First-principles data

PET-OMAD-S (machine-learned potential) run on ordered Ge₀.₂₅Sn₀.₁₂₅Si₀.₆₂₅ [R3m] (remark: doubtful: the cell and its end members may not have kept one structure) finished: energy of mixing from GeSi3 and GeSn3 in the R3m structure = 61.08 meV/atom